First-principles data

| Compound | System | Functional | Highest occupied level of the slab (before the step, relative to vacuum) [eV] | Lowest unoccupied level of the slab (before the step, relative to vacuum) [eV] | Change in the cell's outward dipole (at the transition state, from the surface before the step) [e Å] |
|---|---|---|---|---|---|
| hydroxylated α-cristobalite SiO$_2$(101) (4.9 OH/nm², single silanols) | etch step (*O)2(*S)SiF + H2O(g) → (*O)2SiF(OH) + *SH (H2O breaking the Si-S back bond; S in place of one of the site's O neighbours), 1.63 nm² supercell | r2SCAN+rVV10 | -7.26 | -1.59 | 0.04 |